## InBiSe2 in R3m, +1.5% strain along the [1-100] axis, no transverse cell relaxation
DSH results
remark: doubtful: the k-points may have missed a band edge, or a crossing of bands
calculated E_gap: 0.6 eV

## InS in F-43m, P = 1.5 GPa
DFT (LDA) results
remark: doubtful: it includes the strain energy of another functional's geometry
enthalpy relative to the I4/mmm phase: 393.3 meV/atom

## C6H8Cl2N2Ni in P2/c, at 4.5 GPa
rVV10 results
atomic volume: 9 Å³/atom

## BaNa2GeSSe3 in Cm
LMBJ results
conduction-band effective mass: 0.62 m0